DFT results

GGA-PBEsol run on LaPdGe₂Si (space group I4mm, #107) finished: formation energy = -0.77 eV per atom
SevenNet-0+D3(BJ) (machine-learned potential) run on BiInSb₂Te₆ (space group Pm, #6), two-dimensional crystal, thickness 1 layer finished: formation energy = -0.13 eV per atom
r²SCAN run on Ti₂Cu₃Si (space group P6₃/mmc, #194) finished: formation energy = -0.38 eV per atom
GGA-PBEsol run on Mg₇Sn (space group I4/mmm, #139) finished: formation energy = -0.07 eV per atom
HSE run on MgTi2C (space group P63/mmc) (remark: doubtful: it includes the strain energy of another functional's geometry) finished: formation energy = -0.57 eV per atom
HSE run on ScNb₂Si₂ (space group P4/mbm, #127) (remark: doubtful: it includes the strain energy of another functional's geometry) finished: formation energy = -0.83 eV per atom
rev-vdW-DF2 run on Bi₂Sb₂SeTe₅ (space group P2/m, #10) finished: formation energy = -0.20 eV per atom
r²SCAN+D3(BJ) run on Hf₂ZrTiSe₈ (space group C2/m, #12) finished: formation energy = -1.48 eV per atom
r²SCAN+SOC run on CsRbTlSb (space group Imm2) (remark: doubtful: it includes the strain energy of another functional's geometry) finished: formation energy = -0.47 eV per atom
rev-vdW-DF2 run on WReO6 (space group Amm2) finished: formation energy = -1.88 eV per atom
r²SCAN run on WAl (space group P4/nmm, #129) finished: formation energy = -0.12 eV per atom
PET-OMAD-S (machine-learned potential) run on CaTiN2 (space group Pmmn) finished: formation energy = -1.56 eV per atom
r²SCAN+SOC run on RuIr₂Si₂ (space group P3̄m1, #164) (remark: doubtful: it includes the strain energy of another functional's geometry) finished: formation energy = -0.57 eV per atom
HSE run on WTaMoRu5 (space group Cm) finished: formation energy = -0.13 eV per atom
r²SCAN run on Sr₄Zn₂N₂AsP (space group Pm, #6) finished: formation energy = -0.98 eV per atom
PET-OMAD-S (machine-learned potential) run on RuAsS (space group P2₁, #4) finished: formation energy = -0.56 eV per atom
GGA-PBEsol run on TaWMo₂ (space group Immm, #71) finished: formation energy = -0.10 eV per atom
vdW-DF2 run on Cs₂Cu₂Cd₂Se₃S (space group Cm, #8) finished: formation energy = -0.81 eV per atom
GGA-PBEsol run on V₂IrCo₂ (space group P4/mbm, #127) finished: formation energy = -0.27 eV per atom
LDA run on Sn₂Ge₈Se₃S₃Te₄ (space group Amm2, #38) (remark: doubtful: it includes the strain energy of another functional's geometry) finished: formation energy = -0.20 eV per atom
GGA-PBEsol run on Hf4MoGe3 (space group I4/mcm) finished: formation energy = -0.67 eV per atom
HSE run on Co4Ni5Pt (space group Amm2) (remark: doubtful: it includes the strain energy of another functional's geometry) finished: formation energy = -0.17 eV per atom
GGA-PBEsol run on V₄CoRh₅Pt₂ (space group C2/m, #12) (remark: doubtful: it relaxed to a cell whose proportions differ from the given one's by over 8%) finished: formation energy = -0.39 eV per atom
GGA-PBEsol run on K₂Po (space group Fm3̄m, #225) finished: formation energy = -0.87 eV per atom
PET-OMat-S (machine-learned potential) run on Nb₃ZnMgIn (space group I4/mmm, #139) finished: formation energy = 0.01 eV per atom
GGA-PBEsol run on Fe₂Pt₂Ni₅ (space group C2/m, #12) finished: formation energy = -0.04 eV per atom
mBEEF run on ScMoC2 (space group P63/mmc) (remark: doubtful: it includes the strain energy of another functional's geometry) finished: formation energy = -0.40 eV per atom
GGA-PBEsol run on HfZrIr₄ (space group F4̄3m, #216) finished: formation energy = -0.66 eV per atom
HSE06+D3(BJ) run on Ni3GeTe2 (space group P63/mmc), sheet, 1 layer (remark: doubtful: it includes the strain energy of another functional's geometry) finished: formation energy = -0.20 eV per atom
r²SCAN run on Ag₂AuVSe₄ (space group P4̄2m, #111) finished: formation energy = -0.36 eV per atom
HSE run on GaAlSSe₂ (space group Cc, #9) finished: formation energy = -0.89 eV per atom
optB88-vdW run on CsLiTlBi (space group R3m, #160) (remark: doubtful: it includes the strain energy of another functional's geometry) finished: formation energy = -0.38 eV per atom